{"compound": "Si: silicon with 1 In and 2 Si added, in charge state +2, structure 4b2a61", "method": "r2SCAN", "total energy change from the initial state [eV]": 0.00}
{"compound": "WS2: monolayer WS2 with 3 S removed, structure 858de2", "method": "r2SCAN", "total energy change from the initial state [eV]": -0.24}
{"compound": "HfO2: monoclinic HfO2 with 1 N, 1 Si and 1 H added, and 1 O removed, in charge state +2, structure a13fbc", "method": "PBEsol", "total energy change from the initial state [eV]": -0.02}
{"compound": "MgO: MgO with 1 C, 2 O, 1 Ti and 1 H added, and 1 Mg removed, in charge state +1, structure dd87c3", "method": "r2SCAN", "total energy change from the initial state [eV]": -0.28}
{"compound": "SiO2: α-quartz with 1 B, 2 O and 1 H added, structure 09a684", "method": "PBEsol", "total energy change from the initial state [eV]": -13.10}
{"compound": "TiN: the TiN(001) surface with 3 O added, structure 382420", "method": "PBEsol", "total energy change from the initial state [eV]": -0.81}
{"compound": "SiC: 4H-SiC with 3 C and 1 O added, and 2 Si removed, structure 9e8d1e", "method": "r2SCAN", "total energy change from the initial state [eV]": -7.48}
{"compound": "InP: the InP(110) surface with 2 O and 1 S added, structure 66dc1c", "method": "r2SCAN", "total energy change from the initial state [eV]": -0.58}
{"compound": "ZrO2: monoclinic ZrO2 with 1 H added, in charge state +1, structure 94f585", "method": "PBEsol", "total energy change from the initial state [eV]": -0.69}
{"compound": "BN: monolayer hexagonal BN with 2 C and 2 O added, structure 4e5134", "method": "PBEsol", "total energy change from the initial state [eV]": -0.07}
{"compound": "Ru: the Ru(0001) surface with 1 C and 3 O added, structure ea6789", "method": "PBEsol", "total energy change from the initial state [eV]": -0.52}